{"compound": "AgBi2SbO6", "space_group": "R3", "method": "r²SCAN", "remark": "signs depend on the cell's orientation", "SHG tensor component d22 [pm/V]": -5.39, "SHG tensor component d31 [pm/V]": -5.15, "SHG tensor component d33 [pm/V]": -1.82, "SHG tensor component d11 [pm/V]": 0.75}
{"compound": "Ga2Ca2GeO7", "space_group": "P2_1, No. 4", "method": "r²SCAN", "remark": "signs depend on the cell's orientation", "SHG tensor component d22 [pm/V]": 0.50, "SHG tensor component d23 [pm/V]": -0.38, "SHG tensor component d14 [pm/V]": 0.20, "SHG tensor component d16 [pm/V]": 0.18}
{"compound": "LaZn2PN4", "space_group": "I-42m", "method": "r²SCAN", "remark": "signs depend on the cell's orientation", "SHG tensor component d14 [pm/V]": -9.14}
{"compound": "SnIn2ZnO6", "space_group": "R3, No. 146", "method": "r²SCAN", "remark": "signs depend on the cell's orientation", "SHG tensor component d11 [pm/V]": 1.90, "SHG tensor component d31 [pm/V]": 0.89, "SHG tensor component d33 [pm/V]": -0.62, "SHG tensor component d22 [pm/V]": 0.54}
{"compound": "K2SmP2S7", "space_group": "C2", "method": "r²SCAN", "remark": "signs depend on the cell's orientation", "SHG tensor component d16 [pm/V]": -5.33, "SHG tensor component d22 [pm/V]": 3.66, "SHG tensor component d14 [pm/V]": -1.04, "SHG tensor component d23 [pm/V]": 0.91}
{"compound": "PtSr8Si2O14", "space_group": "C2, No. 5", "method": "r²SCAN", "remark": "signs depend on the cell's orientation", "SHG tensor component d22 [pm/V]": -1.55, "SHG tensor component d16 [pm/V]": 0.64, "SHG tensor component d23 [pm/V]": 0.32, "SHG tensor component d14 [pm/V]": -0.04}
{"compound": "ZnGeTeO6", "space_group": "P312, No. 149", "method": "r²SCAN", "remark": "signs depend on the cell's orientation", "SHG tensor component d22 [pm/V]": -1.19}
{"compound": "Mg2B24C", "space_group": "P-4n2, No. 118", "method": "r²SCAN", "remark": "signs depend on the cell's orientation", "SHG tensor component d31 [pm/V]": 5.39}
{"compound": "zinc monoselenide", "space_group": "R3m, No. 160", "method": "r²SCAN", "remark": "signs depend on the cell's orientation", "SHG tensor component d33 [pm/V]": 25.8, "SHG tensor component d31 [pm/V]": -12.1, "SHG tensor component d22 [pm/V]": -6.33}
{"compound": "SnGeSe2", "space_group": "Pmc2_1, No. 26", "method": "r²SCAN", "remark": "signs depend on the cell's orientation", "SHG tensor component d32 [pm/V]": 32.7, "SHG tensor component d31 [pm/V]": 25.2, "SHG tensor component d33 [pm/V]": 4.73}
{"compound": "MgSr2P2", "space_group": "Cmc2_1, No. 36", "method": "r²SCAN", "remark": "signs depend on the cell's orientation", "SHG tensor component d32 [pm/V]": -5.49, "SHG tensor component d31 [pm/V]": -0.92, "SHG tensor component d33 [pm/V]": 0.49}
{"compound": "Ga2Se2S", "space_group": "Cc, No. 9", "method": "r²SCAN", "remark": "signs depend on the cell's orientation", "SHG tensor component d33 [pm/V]": -38.1, "SHG tensor component d31 [pm/V]": 12.0, "SHG tensor component d32 [pm/V]": 9.47, "SHG tensor component d11 [pm/V]": -2.50, "SHG tensor component d13 [pm/V]": -1.34, "SHG tensor component d12 [pm/V]": -1.17}
{"compound": "half-Heusler RhHfSb", "method": "r²SCAN", "remark": "signs depend on the cell's orientation", "SHG tensor component d14 [pm/V]": -82.4}
{"compound": "PbSrGeO4", "space_group": "P2_12_12_1, No. 19", "method": "r²SCAN", "remark": "signs depend on the cell's orientation", "SHG tensor component d14 [pm/V]": -1.57}
{"compound": "In3AsS3", "space_group": "Cm", "method": "r²SCAN", "remark": "signs depend on the cell's orientation", "SHG tensor component d11 [pm/V]": 38.3, "SHG tensor component d32 [pm/V]": -26.5, "SHG tensor component d13 [pm/V]": -17.9, "SHG tensor component d31 [pm/V]": 15.3, "SHG tensor component d12 [pm/V]": 9.02, "SHG tensor component d33 [pm/V]": 8.34}
{"compound": "lead zirconate titanate 50/50", "space_group": "P4mm, No. 99", "method": "r²SCAN", "remark": "signs depend on the cell's orientation", "SHG tensor component d31 [pm/V]": -11.3, "SHG tensor component d33 [pm/V]": 0.42}
{"compound": "Al2GaP3", "space_group": "Cc, No. 9", "method": "r²SCAN", "remark": "signs depend on the cell's orientation", "SHG tensor component d33 [pm/V]": -27.9, "SHG tensor component d12 [pm/V]": -19.1, "SHG tensor component d11 [pm/V]": 19.0, "SHG tensor component d32 [pm/V]": 13.5, "SHG tensor component d31 [pm/V]": 13.5, "SHG tensor component d13 [pm/V]": 0.04}
{"compound": "Y3CuSnS7", "space_group": "P63", "method": "r²SCAN", "remark": "signs depend on the cell's orientation", "SHG tensor component d33 [pm/V]": 5.08, "SHG tensor component d31 [pm/V]": 2.97}
{"compound": "Al4GaAgS8", "space_group": "P-42m, No. 111", "method": "r²SCAN", "remark": "signs depend on the cell's orientation", "SHG tensor component d14 [pm/V]": -6.06}
{"compound": "MgY4S7", "space_group": "Cm, No. 8", "method": "r²SCAN", "remark": "signs depend on the cell's orientation", "SHG tensor component d32 [pm/V]": 3.17, "SHG tensor component d13 [pm/V]": 2.48, "SHG tensor component d12 [pm/V]": -2.09, "SHG tensor component d33 [pm/V]": 0.51, "SHG tensor component d31 [pm/V]": 0.41, "SHG tensor component d11 [pm/V]": -0.34}
{"compound": "HgGeS", "space_group": "P3m1, No. 156", "method": "r²SCAN", "remark": "signs depend on the cell's orientation", "SHG tensor component d22 [pm/V]": -61.3, "SHG tensor component d31 [pm/V]": 5.18, "SHG tensor component d33 [pm/V]": -4.33}
{"compound": "Zn2HgMgS4", "space_group": "I-42m, No. 121", "method": "r²SCAN", "remark": "signs depend on the cell's orientation", "SHG tensor component d14 [pm/V]": 16.0}
{"compound": "TiPb9O11", "space_group": "P4, No. 75", "method": "r²SCAN", "remark": "signs depend on the cell's orientation", "SHG tensor component d33 [pm/V]": 2.80, "SHG tensor component d31 [pm/V]": 1.71}
{"compound": "Al2BaSb2O7", "space_group": "R32, No. 155", "method": "r²SCAN", "remark": "signs depend on the cell's orientation", "SHG tensor component d11 [pm/V]": -2.38}
{"compound": "InAg2AsS4", "space_group": "P1, No. 1", "method": "r²SCAN", "remark": "signs depend on the cell's orientation", "SHG tensor component d33 [pm/V]": 36.3, "SHG tensor component d32 [pm/V]": -34.3, "SHG tensor component d16 [pm/V]": -30.3, "SHG tensor component d12 [pm/V]": -17.8}
{"compound": "β-tin difluoride", "method": "r²SCAN", "remark": "signs depend on the cell's orientation", "SHG tensor component d14 [pm/V]": 0.20}
{"compound": "chalcopyrite Ga2AsP", "space_group": "I-42d", "method": "r²SCAN", "remark": "signs depend on the cell's orientation", "SHG tensor component d14 [pm/V]": -63.1}
{"compound": "CsHoSiS4", "space_group": "P212121", "method": "r²SCAN", "remark": "signs depend on the cell's orientation", "SHG tensor component d14 [pm/V]": -0.71}
{"compound": "γ-indium sesquiselenide", "method": "r²SCAN", "remark": "signs depend on the cell's orientation", "SHG tensor component d33 [pm/V]": -20.7, "SHG tensor component d31 [pm/V]": 6.30}
{"compound": "Ba5Sc6O14", "space_group": "Cmc21", "method": "r²SCAN", "remark": "signs depend on the cell's orientation", "SHG tensor component d31 [pm/V]": 1.40, "SHG tensor component d32 [pm/V]": -1.18, "SHG tensor component d33 [pm/V]": -0.10}
{"compound": "SnBe2SiAs4", "space_group": "I-4, No. 82", "method": "r²SCAN", "remark": "signs depend on the cell's orientation", "SHG tensor component d14 [pm/V]": 37.8, "SHG tensor component d31 [pm/V]": -7.99}
{"compound": "GaSc3O6", "space_group": "Cmc2_1, No. 36", "method": "r²SCAN", "remark": "signs depend on the cell's orientation", "SHG tensor component d33 [pm/V]": -2.88, "SHG tensor component d31 [pm/V]": 1.65, "SHG tensor component d32 [pm/V]": 1.20}